{"formula": "ordered K₀.₅Na₁.₅AgP", "sg": "Pm, No. 6", "xc": "r²SCAN", "distance to the next valence band [eV]": 0.07}
{"formula": "In₂GeF₆", "sg": "P-3m1, No. 164", "xc": "r²SCAN", "distance to the next valence band [eV]": 0.00}
{"formula": "Na₄NpO₄(OH)₃·2H₂O", "sg": "P-1, No. 2", "xc": "r²SCAN", "distance to the next valence band [eV]": 0.00}
{"formula": "La2Se2S", "sg": "Cmc21", "xc": "r²SCAN+rVV10", "distance to the next valence band [eV]": 0.36}